Simulation summary

wurtzite GaN (P63mc), N vacancy by r2SCAN with HSE06 band edges (remark: further charges may be stable) => PL FWHM (300 K, electron capture, initial charge +3) 0.53 eV
double perovskite Ca₃O₆Te, antimony-on-tellurium substitution by r2SCAN with HSE06 band edges (remark: further charges may be stable) => PL FWHM (300 K, electron capture, initial charge 0) 0.68 eV
ordered AlSb₀.₁₂₅As₀.₈₇₅ (F-43m), aluminum vacancy, atomic position 16e: 0.13, 0.13, 0.13 by HSE06 (remark: further charges may be stable) => emission FWHM at room temperature for hole capture in charge state -2 0.24 eV
Ba₄Nb₂O₉ (P6₃/m), oxygen vacancy, 12i position, fractional coordinates 0.11, 0.36, 0.61 by r2SCAN with HSE06 band edges (remark: further charges may be stable) => emission FWHM at room temperature for hole capture in charge state 0 0.58 eV
As₄Mg (P4₁2₁2), arsenic vacancy, crystallographic site 8b, atomic coordinates (0.02, 0.9, 0.13) by r2SCAN with HSE06 band edges (remark: further charges may be stable) => emission FWHM at room temperature for hole capture in charge state -1 0.22 eV
baddeleyite-type HfO₂, lanthanum-on-hafnium substitution by r2SCAN with HSE06 band edges => PL FWHM (300 K, electron capture, initial charge 0) 0.69 eV
SSeSi (C2/m), fluorine-on-selenium substitution by r2SCAN+rVV10 with HSE06 band edges => PL FWHM (300 K, electron capture, initial charge +1) 0.50 eV
zinc-blende Ge₀.₅Si₀.₅, gold-on-germanium substitution by r2SCAN with HSE06 band edges (remark: further charges may be stable) => PL FWHM (300 K, electron capture, initial charge 0) 0.25 eV
GeMgO₃ ilmenite, lithium-on-magnesium substitution by r2SCAN with HSE06 band edges (remark: further charges may be stable) => PL FWHM (300 K, electron capture, initial charge 0) 0.73 eV
CN₄Si₂ (Aea2), iron interstitial by HSE06 => emission FWHM at room temperature for hole capture in charge state 0 0.82 eV
As₂LaO₂YZn₂ (P4mm), oxygen vacancy by r2SCAN with HSE06 band edges (remark: further charges may be stable) => PL FWHM (300 K, electron capture, initial charge +2) 0.42 eV
MgNa₂O₁₂Si₅ pyroxene, lithium-on-magnesium substitution by r2SCAN with HSE06 band edges => PL FWHM (300 K, electron capture, initial charge 0) 0.91 eV
wurtzite AlN (P6₃mc), titanium-on-aluminum substitution by HSE06 => emission FWHM at room temperature for hole capture in charge state 0 0.66 eV
In₂O₉Sc₄ (P-3c1), chromium-on-scandium substitution, 4d position, fractional coordinates 1/3, 2/3, 0.31 by r2SCAN with HSE06 band edges => PL FWHM (300 K, electron capture, initial charge +1) 0.68 eV
chalcopyrite Ga₀.₅Al₀.₅As, arsenic-on-gallium antisite by r2SCAN with HSE06 band edges (remark: further charges may be stable) => PL FWHM (300 K, electron capture, initial charge +1) 0.23 eV
CuOSeY (P4/nmm), oxygen vacancy by r2SCAN with HSE06 band edges (remark: further charges may be stable) => PL FWHM (300 K, electron capture, initial charge +2) 0.48 eV
cristobalite-like GeSe₂ (I-42d), arsenic-on-selenium substitution by r2SCAN+rVV10 with HSE06 band edges => emission FWHM at room temperature for hole capture in charge state -1 0.27 eV
GaLaO₄Sr (I4mm), magnesium-on-gallium substitution by r2SCAN with HSE06 band edges (remark: further charges may be stable) => PL FWHM (300 K, electron capture, initial charge 0) 0.55 eV
O₅TaV (P2₁/c), nitrogen-on-oxygen substitution, atomic position 4e: 0.2, 0.25, 0.37 by r2SCAN with HSE06 band edges => PL FWHM (300 K, electron capture, initial charge 0) 0.70 eV
gamma-MnP₄, sulfur-on-phosphorus substitution, position 4a, x/a = 0.2, y/b = 0.25, z/c = 0.44 by r2SCAN with HSE06 band edges (remark: further charges may be stable) => emission FWHM at room temperature for hole capture in charge state 0 0.34 eV
defect-spinel Al₂S₃, aluminum vacancy, atomic position 8e: 0, 0.25, 0.2 by r2SCAN with HSE06 band edges (remark: further charges may be stable) => PL FWHM (300 K, electron capture, initial charge -2) 0.54 eV
O₈Sr₂Zr₃ (C2/m), lithium-on-strontium substitution by r2SCAN with HSE06 band edges (remark: further charges may be stable) => PL FWHM (300 K, electron capture, initial charge 0) 0.73 eV
BaHf₂O₅ (C2/m), potassium-on-barium substitution, position 2a, x/a = 0, y/b = 0, z/c = 0 by r2SCAN with HSE06 band edges (remark: further charges may be stable) => PL FWHM (300 K, electron capture, initial charge 0) 0.67 eV
tetragonal O₂Zr, silver interstitial by r2SCAN with HSE06 band edges (remark: further charges may be stable) => PL FWHM (300 K, electron capture, initial charge +2) 0.65 eV